Calculated properties

When a single Mg adatom at an A step (with a square microfacet) of Ag(111) is calculated with RPBE, the E(step foot) − E(terrace) is -0.464 eV.
When an isolated Al atom adsorbed at the B-type ledge of Zn(0001) (triangular microfacet geometry) is calculated with RPBE (remark: the adatom is metastable, as it's lower once it enters or rearranges the surface), the E(step foot) − E(terrace) is -0.362 eV.
When one Cu adatom at the A step of Os(0001), the step with a square microfacet is calculated with r²SCAN+rVV10, the E(step foot) − E(terrace) is -0.994 eV.
We ran PBEsol on a single Al adatom at a close-packed step on the W(110) surface and found that its E(step foot) − E(terrace) is -0.775 eV.
When a single Al adatom at a B step (with a triangular microfacet) of Pd(111) is calculated with r²SCAN+rVV10 (remark: the adatom is metastable, as it's lower once it enters or rearranges the surface; the slab's magnetism may be an artefact), the E(step foot) − E(terrace) is -1.013 eV.